Compound	System	Functional	Remark	Result
AlH(acac) fragment on mixed-terminated (Al/Sc) Al$_{3}$Sc(111)	acac: acetylacetonate	rev-vdW-DF2	-	net Bader charge on the adsorbate -0.24 e; work function change on adsorption (one adsorbate per 1.16 nm²) -0.87 eV; highest harmonic wavenumber of the adsorbate 3117 cm-1
cyclo[C(CHC)CH(O)CHCCHCH]* on Ru(10$\bar{1}$1)	-	rev-vdW-DF2	-	net Bader charge on the adsorbate -1.58 e; work function change on adsorption (one adsorbate per 0.93 nm²) -0.61 eV; highest harmonic wavenumber of the adsorbate 3014 cm-1
Cl$_{2}$* on m-HfO$_{2}$(001) fluorinated with 7.6 bridging F per nm²	molecularly adsorbed at 0.95 per nm²	r2SCAN+rVV10	one of several forms of this termination; the surface is metastable, as it has a lower form	net Bader charge on the adsorbate -0.02 e; vacuum level shift on adsorption -0.19 eV
SiPh(OMe)3 adsorbed on α-cristobalite SiO2(101) with 2.4 OSiMe3 and 2.4 OH per nm²	molecularly adsorbed at 0.61 per nm²	r2SCAN+rVV10	one of several forms of this termination	net Bader charge on the adsorbate 0.02 e; vacuum level shift on adsorption -0.38 eV
acetylacetone (enol) adsorbed on bare Pd(111)	coverage 0.95 per nm², intact	r2SCAN+rVV10	-	net Bader charge on the adsorbate -0.18 e; work function change on adsorption -0.88 eV
N(CH3)3 adsorbed on Rh(111) precovered with 9.9 AlCl per nm²	1.01 nm² cell	rev-vdW-DF2	-	net Bader charge on the adsorbate 0.02 e; work function change on adsorption -0.24 eV; highest harmonic wavenumber of the adsorbate 3012 cm-1
SnCl$_{4}$/hydroxylated anatase TiO$_{2}$(001), terminal OH density 4.7 nm⁻²	molecularly adsorbed at 0.78 per nm²	r2SCAN+rVV10	the real surface's reconstruction is left out	net Bader charge on the adsorbate -0.05 e; vacuum level shift on adsorption 0.72 eV
TiBr$_{4}$ adsorbed on the Si-terminated C54-TiSi$_{2}$(111) surface precovered with 8.8 Si atoms/nm²	A = 1.36 nm²	rev-vdW-DF2	-	net Bader charge on the adsorbate -0.20 e; work function change on adsorption 0.52 eV; highest harmonic wavenumber of the adsorbate 338 cm-1
Ir(PF3)3 adsorbed on Si-terminated IrSi(011) (axes b < a < c)	-	rev-vdW-DF2	-	net Bader charge on the adsorbate -0.29 e; work function change on adsorption (one adsorbate per 1.57 nm²) 0.01 eV; highest harmonic wavenumber of the adsorbate 867 cm-1
CH2C adsorbed on Al/Co-terminated CoAl(110)	-	rev-vdW-DF2	-	net Bader charge on the adsorbate -0.87 e; work function change on adsorption (one adsorbate per 0.91 nm²) -0.30 eV; highest harmonic wavenumber of the adsorbate 3041 cm-1
SiH$_{4}$ on the Si(100)-(2×1):H surface, one H on every dimer atom	molecularly adsorbed at 0.85 per nm²	r2SCAN+rVV10	-	net Bader charge on the adsorbate -0.01 e; vacuum level shift on adsorption 0.00 eV
SiH$_{3}$ adsorbate on the clean (0001) surface of cobalt	molecularly adsorbed at 1.19 per nm²	r2SCAN+rVV10	-	net Bader charge on the adsorbate -0.06 e; work function change on adsorption -0.39 eV; magnitude of the adsorbate's Hirshfeld spin moment 0.06 μB
NH$_{2}$NH adsorbed on Ir(111) with an F precoverage of 11.6 nm⁻²	A = 1.03 nm²	rev-vdW-DF2	-	net Bader charge on the adsorbate 0.15 e; work function change on adsorption -0.90 eV; highest harmonic wavenumber of the adsorbate 3223 cm-1
acetone adsorbed on bare monoclinic WO3(001)	coverage 0.92 per nm², intact	r2SCAN+rVV10	-	net Bader charge on the adsorbate 0.10 e; vacuum level shift on adsorption -1.30 eV
Me-amd adsorbed on Al-terminated RuAl(100)	Me-amd: N,N'-dimethylacetamidinate	rev-vdW-DF2	-	net Bader charge on the adsorbate -1.01 e; work function change on adsorption (one adsorbate per 1.07 nm²) -0.70 eV; highest harmonic wavenumber of the adsorbate 3062 cm-1
SiHSiH adsorbed on Mo(321)	-	rev-vdW-DF2	-	net Bader charge on the adsorbate -0.80 e; work function change on adsorption (one adsorbate per 1.11 nm²) 0.12 eV; highest harmonic wavenumber of the adsorbate 2019 cm-1